DFT results

| Crystal | Symmetry | Case | Method | Remark | Density of states within about 0.4 eV of the Fermi level [states/eV per atom] |
|---|---|---|---|---|---|
| monoclinic TaNb₄Se₂S₂ | C2/m | - | HSE06 | - | 0.375 |
| tetragonal HfTi₂Ga₂ intermetallic | P4/mbm | Hg on the Ga site (Hg(Ga)), with 12.5% mercury | OFR2 | doubtful: the cells may differ in a second way, such as a distortion that only some of them made, so their differences needn't come from the stated change | 1.027 |
| tetragonal YAu₂Ga₂ intermetallic | I4/mmm | Al on the Ga site (Al(Ga)), 1/10 substitution | PBEsol | - | 0.454 |
| trigonal Sn₄S₅Te₃ | P3m1 | - | rVV10 | - | 0.380 |
| tetragonal TiCoAl₂ intermetallic | P4/mmm | neutral vacancy on the Al sublattice (V(Al)), supercell size: 32 atoms | HSE06 | - | 0.471 |
| PdNb2S4Se2 | C2/m | - | HSE06+D3(BJ) | - | 0.117 |
| ZrMoSi | Pnma | - | AM05 | - | 0.482 |
| tetragonal YTiIr₂Al intermetallic | I-4m2 | - | PBEsol | - | 0.730 |
| La7Bi2SbN2 | I4/mmm | neutral O interstitial, 24-atom cell | HSE06 | - | 0.516 |
| Ti6NbMoC4 | R3m | Hf substituting for Ti (site 1 of 2), 1 in 12 | r2SCAN | - | 0.681 |
| Cu3AsS4 | P-43m | B substituting for As, 1 in 4 | HISS | - | 0.346 |
| W3Ag | Pm-3m | neutral Ag-on-W antisite, 32-atom cell | MS2 | - | 0.595 |